Simulation summary

The (110) surface of Zr3RuO (Cmcm) (6.3 Å film) was studied in GGA-PBEsol, where its vacuum work function equals 3.1 eV.
the (100) monoclinic Mg2Au2Ag3 surface (C2/m, no. 12) (4.4 Å thick) was studied in LDA, where its vacuum work function equals 3.6 eV.